DFT results

Task: estimate the r2SCAN+rVV10 result for a 5-atom Nb cluster on bare β-Si<sub>3</sub>N<sub>4</sub>(0001) (putative global minimum, unreacted with the surface) (remark: this method missed its lab check; includes a change of depth between the clusters; the surface is metastable, as it has a lower form; the flat form isn't level).
Answer: splitting energy into 3-atom + 2-atom adsorbed clusters -0.02 eV